Calculated properties

Mg3Y3AgCuZn [P-6], neutral point defect Cu(Mg), 27-atom cell, chemical potentials of the pure elements
functional: PET-OMat-S (machine-learned potential)
E_f: 0.31 eV

Co5PdHfGe4 [Amm2]
functional: r2SCAN meta-GGA
mean bond length at the Pd site for 11-fold coordination: 2.647 Å

β-FeSO4
functional: PBEsol+DMFT
highest long-lived on-site d-electron moment in the paramagnetic (PM) phase: 3.868 μ_B
largest instantaneous d-shell moment m_inst: 3.885 μ_B

Pd3In7 [Im-3m], point defect Mg(Pd), 1 out of 12
functional: r2SCAN meta-GGA
density of states within about 0.4 eV of the Fermi energy: 0.217 states/eV per atom

Bi2Te2Se [P2_1/m], (010) slab, 8.7 Å thick film
functional: r2SCAN meta-GGA
EA: 4.69 eV

Ta2Nb7 [C2/m]
functional: DFT (PBEsol)
calculated energy gap: 0.00 eV

TlSe-type In0.5Ga0.5Te [I4/mcm], point defect Ge(Ga), 1 out of 8
functional: HSE06 hybrid DFT
calculated highest occupied to lowest unoccupied eigenvalue gap: 0.000 eV

Cd2HgSe2Te [Imm2], S substituting for Te, 1 in 5
functional: rev-vdW-DF2
remark: doubtful: it includes the strain energy of another functional's geometry
substitution energy: -0.52 eV

Ir2Si [Pnma], Ge substituting for Si, 1 in 8
functional: AM05
density of states within about 0.4 eV of the Fermi energy: 0.498 states/eV per atom

Ti2InN [P63/mmc], Ga substituting for In, 1 in 8
functional: DFT-LDA
density of states within about 0.4 eV of the Fermi energy: 0.515 states/eV per atom

Ga3Al2BAs6 [P1], point defect Pb(Al) (site 1 of 2), 1 out of 4
functional: DFT (PBEsol)
substitution energy: 1.99 eV

Ag9Al2Sn [P4/mmm], point defect Ga(Al), 1 out of 4
functional: DFT (PBEsol)
unit cell dimension a: 4.093 Å
unit-cell parameter c: 12.11 Å
doped-site bond distance d_avg, averaged over the 12 nearest neighbours: 2.858 Å
volume change per atom: 0.188 %

YSI, 2D form
functional: HSE06 hybrid DFT
calculated largest gap near E_F: 3.810 eV
calculated highest occupied to lowest unoccupied eigenvalue gap: 3.810 eV

Ag3Te2 [P-421m], (001) surface, 10.2 Å film
functional: DFT (PBEsol)
surface formation energy: 0.30 J/m²

TiSnPtSe6 [P312], sheet, 2 layers
functional: r2SCAN+rVV10
ionization potential (IP): 5.97 eV

Ni6Ge2Si [P-62m]
functional: HSE06 hybrid DFT
remark: doubtful: it includes the strain energy of another functional's geometry
enthalpy of formation: -0.44 eV atom⁻¹

Mg8In3 [C2/m]
functional: mBEEF
density of states within about 0.4 eV of the Fermi energy: 0.399 states/eV per atom

CaPdBi [F-43m]
functional: WC
density of states within about 0.2 eV of the Fermi energy: 0.719 states/eV per atom
average band velocity magnitude at E_F: 4.658 10⁵ m/s

BaRh2Zn [R3m], (11-20) slab, 4.4 Å thick film
functional: DFT (PBEsol)
calculated energy gap: 0.00 eV

ZrBrCl, neutral point defect V(Cl) in a sheet, 36-atom supercell
functional: HISS
calculated largest gap near E_F: 0.875 eV
calculated highest occupied to lowest unoccupied eigenvalue gap: 0.875 eV
net magnetic moment of the simulation cell (spin only): 1 μ_B
largest local spin magnetic moment μ_spin: 0.530 μ_B

TiPdGe [P63mc], (11-20) surface, 8.4 Å film
functional: TM
remark: doubtful: it includes the strain energy of another functional's geometry
surface formation energy: 2.05 J/m²

ordered Ti2In0.5Ga0.5 [C2/m]
functional: DFT (PBEsol)
bulk modulus: 121 GPa

Mg2InN [P6_3/mmc], (11-20) slab, 6.4 Å thick film
functional: HSE06 hybrid DFT
remark: doubtful: it includes the strain energy of another functional's geometry
surface formation energy: 1.15 J/m²

RuSeTe [P2_1/c], (001) slab, 12.3 Å thick film
functional: HSE06 hybrid DFT
calculated minimum direct band gap: 1.506 eV

Cs2MoOBr5 [I4mm], (100) slab, 7.5 Å thick film
functional: HSE06 hybrid DFT
surface formation energy: 0.07 J/m²

YAg2Al [Fm-3m], (110) slab, 7.1 Å thick film
functional: DFT-LDA
density of states within about 0.2 eV of the Fermi energy: 0.614 states/eV per atom

chalcopyrite ZnSnP2 [I-42d]
functional: r2SCAN+rVV10
calculated largest gap near E_F: 1.232 eV
calculated highest occupied to lowest unoccupied eigenvalue gap: 1.232 eV
lab value: band gap 1.45 eV (chalcopyrite, 300 K, direct, undoped)

monoclinic LaTaO4, point defect W(Ta), 1 out of 4
functional: r2SCAN meta-GGA
net magnetic moment of the simulation cell (spin only): 1 μ_B
largest local spin magnetic moment μ_spin: 0.675 μ_B

Sn2Si7C [R3m], (11-20) surface, 5.8 Å film
functional: SOGGA
density of states within about 0.2 eV of the Fermi energy: 0.345 states/eV per atom

ScV2AlO6 [R3], neutral point defect Vac(O) (site 2 of 2), 40-atom supercell
functional: DFT (PBEsol)
density of states within about 0.4 eV of the Fermi energy: 0.469 states/eV per atom
near-E_F spin polarization: 96.87 %
net magnetic moment of the simulation cell (spin only): 16 μ_B
largest local spin magnetic moment μ_spin: 1.656 μ_B

HfTiZr2Se2Te6 [P1]
functional: MACE-MPA-0 (machine-learned potential)
remark: doubtful: it includes the strain energy of another functional's geometry
enthalpy of formation: -0.95 eV atom⁻¹

VMn2Co [Fm-3m], (110) slab, 4.0 Å thick film
functional: r2SCAN meta-GGA
remark: doubtful
magnetic moment per atom: 1.53 μB per atom